Computed values

[DFT-PBEsol] Al2As3Ga [P3m1, No. 156]: calculated Eg = 1.06 eV
[DFT-PBEsol] Ga2Gd3Ir6Y [R3m, No. 160]: calculated Eg = 0.00 eV
[DFT-PBEsol] Cu2Na2Se4Zr [C2/m, No. 12], with the lattice vectors of Na2Cu2ZrS4 (remark: without LO-TO splitting): highest phonon wavenumber at q = 0 (without LO–TO splitting) = 258 1/cm
[DFT-r2SCAN] Mo2W [Cmmm, No. 65]: near-Fermi-level density of states (DOS, window half-width ≈ 0.2 eV) = 0.493 states/eV per atom, ħω_p (directional average) = 7.591 eV, ρ × λ (directional average) = 7.249 10⁻¹⁶ Ω m²
[MS2] NTi6 [P-31m, No. 162], (0001)-plane biaxial strain: +1%: calculated Eg = 0.00 eV
[optB88-vdW] Se5Zr [Cmcm, No. 63]: volume = 27.1 Å^3/atom
[PBEsol+DMFT] BaIrP2Rh [I-4m2, No. 119]: maximum dynamically screened moment of a d shell in the paramagnetic state = 0.042 μB, maximum instantaneous local moment of a d shell = 1.185 μB, quasi-particle mass in units of the bare band mass = 1.018
[DFT-r2SCAN] CSi3 [P-3m1, No. 164] (remark: without LO-TO splitting): highest phonon wavenumber at q = 0 (without LO–TO splitting) = 737 1/cm
[DFT (LDA)] Ge2Sn3 [R3m], +1.5% biaxial strain in the (0001) plane: strain energy = 4.321 meV per atom, avg. in-plane stress (+ = tension) = 1.624 GPa
[DFT-PBEsol] FeMn2Zn [P4/mmm, No. 123] (remark: without LO-TO splitting): highest phonon wavenumber at q = 0 (without LO–TO splitting) = 273 1/cm
[DFT-r2SCAN] C4CaNi4Sr3 [I-42m, No. 121]: enthalpy of formation = 0.01 eV per atom
[optPBE-vdW] Ge2La [R-3m, No. 166]: volume = 25.9 Å^3/atom
[SevenNet-0 (machine-learned potential)] Ni3PdSi4 [Amm2, No. 38], (100)-plane biaxial strain: -1%: strain energy = 1.081 meV per atom, avg. in-plane stress (+ = tension) = -1.445 GPa
[rev-vdW-DF2] Al5Ti2W [Pmm2, No. 25]: volume = 15.6 Å^3/atom
[DD-r²SCANH] HI [Cmc21], at 1 GPa: calculated lowest direct band-gap energy E_dir = 6.016 eV
[r²SCAN0] CdHgTe2 [Cm, No. 8]: volume = 34.7 Å^3/atom